| crystal | system | functional | remark | interatomic distance across the newly formed Ru–O bond in the relaxed product [Å] |
|---|---|---|---|---|
| methyl-functionalized amorphous SiO₂ (model of SiOCH) with 2.8 Si-CH₃/nm² and 1.4 OH/nm² | reaction O-H* + RuCpEt(CO)2 → O-RuEt(CO)2* + CpH (RuCpEt(CO)2 = dicarbonyl(cyclopentadienyl)(ethyl)ruthenium), 1.45 nm² cell | r2SCAN+rVV10 | one patch of a glass that a learned potential made; the slab may have a lower form | 1.95 |